When Pd12Bi3Te in P4/mmm, no. 123 is calculated with DFT (r2SCAN), the unscreened plasma energy of free electrons is 3.03 eV, the least unscreened plasma energy over polarisations is 2.47 eV, the lowest plasmon is 13.47 eV, the plasmonic quality −ε1/ε2 at 633 nm is 0.18, the sunlight absorbed by an opaque piece is 39 % and the daylight through a 10 nm film is 16 %.